Calculated properties

Formula & Space group & System & Functional & Density of states N(E) averaged over approximately E$_F$ ± 0.2 eV [states/eV per atom] \\
\hline
TiZr$_2$HfSi$_4$ & Pmm2 & at a pressure of 12 GPa & LDA & 0.452 \\